Formula  Symmetry  Case  Method  Remark  Result
4H-carborundum  P6_3mc  B incorporated on the C sublattice, 4H polytype, charge 0, spin 1/2, on the quasi-cubic site of C, about C1 symmetry, nucleus: C with 4 Si at 1.87 to 1.89 Å, 3.07 Å from the atom with the most spin  r2SCAN on HSE06 geometries  in a test radical the isotropic part was over 25% off the all-electron value  ¹³C Fermi contact term a 4.81 MHz; b(¹³C) (where A∥ = a + 2b) 2.95 MHz
diamond (carbon)  -  substitutional Cu, charge +1, spin 1, about C3v symmetry, nucleus: C with 4 C at 1.54 to 1.56 Å, 2.95 Å from the atom with the most spin, mean of 3 alike  PBEsol on HSE06 geometries  -  ¹³C Fermi contact term a 2.80 MHz; b(¹³C) (where A∥ = a + 2b) -0.46 MHz; spin density integrated over the atom's Voronoi cell 0.011 electrons
elemental silicon (Si)  -  Zn-C pair (Zn_Si–C_Si), charge 0, spin 1, about C3v symmetry, nucleus: C with 3 Si at 1.95 Å and 1 Zn at 2.08 Å, part of the defect, 4.04 Å from the atom with the most spin  hybrid DFT (HSE06)  -  ¹³C Fermi contact term a -3.81 MHz; b(¹³C) (where A∥ = a + 2b) -0.75 MHz; spin density integrated over the atom's Voronoi cell 0.012 electrons; l = 0 projected spin population in the atom's PAW sphere -0.001 electrons; site-projected net spin of p character (PAW sphere) 0.006 electrons